{"compound": "rhombohedral PbAl2Sb2O7", "space_group": "R32, rhombohedral", "method": "r2SCAN shifted to the HSE06 gap", "ordinary refractive index at 589 nm": 2.03, "n_c(589 nm)": 1.94}